{"compound": "SnCdO2", "space_group": "P4/mmm, no. 123", "method": "RPBE", "DOS near E_F (about ±0.2 eV) [states/eV per atom]": 0.119}
{"compound": "GaTiSb", "space_group": "Fdd2, no. 43", "system": "+1.6% biaxial strain in the (010) plane", "method": "DFT (PBEsol)", "DOS near E_F (about ±0.2 eV) [states/eV per atom]": 0.378, "E_strained − E_unstrained [meV per atom]": 4.565, "mean in-plane stress (negative in compression) [GPa]": 3.036}
{"compound": "Sn5Ge3", "space_group": "P-43m, no. 215", "method": "LAK", "DOS near E_F (about ±0.2 eV) [states/eV per atom]": 0.011}
{"compound": "TiWSi2", "space_group": "Pmm2, no. 25", "system": "-1% biaxial strain in the (001) plane", "method": "DFT (PBEsol)", "DOS near E_F (about ±0.2 eV) [states/eV per atom]": 0.418, "Fermi velocity averaged over the Fermi surface [10⁵ m/s]": 5.787, "E_strained − E_unstrained [meV per atom]": 3.424, "mean in-plane stress (negative in compression) [GPa]": -3.333}
{"compound": "Ti3HfCN", "space_group": "Amm2, no. 38", "system": "-3% uniaxial strain along [100]", "method": "DFT (PBEsol)", "DOS near E_F (about ±0.2 eV) [states/eV per atom]": 0.567, "E_strained − E_unstrained [meV per atom]": 14.59, "uniaxial stress (+ tensile, − compressive) [GPa]": -11.69}
{"compound": "Fe2O3", "space_group": "R-3c, no. 167", "system": "-1% uniaxial strain along [11-20]", "experiment": "unstrained Fe2O3 (α, corundum, R-3c): ordered moment = 5 μB (for Fe, approximate, neutron diffraction)", "method": "DFT (PBE)", "DOS near E_F (about ±0.2 eV) [states/eV per atom]": 0.751, "spin polarization near E_F [%]": -97.50, "largest local magnetic moment (spin contribution) [μB]": 0.945, "E_strained − E_unstrained [meV per atom]": -0.318, "uniaxial stress (+ tensile, − compressive) [GPa]": -0.645}
{"compound": "Bi2YGd", "space_group": "R-3m, no. 166", "system": "on the lattice of GdYSb2", "method": "DFT (PBE)", "remark": "doubtful: the average over energy may be far from the value at the Fermi level itself, and can even change the other way", "DOS near E_F (about ±0.2 eV) [states/eV per atom]": 0.180, "Fermi velocity averaged over the Fermi surface [10⁵ m/s]": 5.341, "spin polarization near E_F [%]": -7.41}
{"compound": "SnKCsN2", "space_group": "P-4m2, no. 115", "method": "DFT (PBE)", "DOS near E_F (about ±0.2 eV) [states/eV per atom]": 0.750}